- alpha-aluminum oxide, bismuth substitutional on aluminum, net charge +2 e: r²SCAN minimum principal value of the onsite force-constant tensor Φ_ii of the bismuth atom 35.8 eV/Å², middle eigenvalue of the on-site force-constant matrix of Bi 44.4 eV/Å², on-site force constant of Bi along the stiffest direction 44.4 eV/Å²